Calculations on the initial uptake of HfCl4 after the inhibitor CF3COOH (100 Pa; a layer with a one-molecule gap in each cell wherever it stays) on clean W(110) vs. a-Si3N4 bearing 4.3 NH2/nm² and 4.3 NH/nm² (precursor at 10 Pa) with transition-state theory on r2SCAN+rVV10 (no better than guessing on published processes) (remark: this method missed its lab check on sticking probabilities; first steps on ideal surfaces, not a film's selectivity; one patch of a glass that a learned potential made; the limits are for a further step that takes 1 s or no time; the slab has a lower form; this approach missed its lab check on selectivity; uptake on Si3N4 may be too high; uptake on W(110) is rough) yield a lower limit of log10 of the uptake rate on W(110) over that on Si3N4 (350 °C) of 2.5 and a upper limit of log10 of the uptake rate on W(110) over that on Si3N4 (350 °C) of 3.7.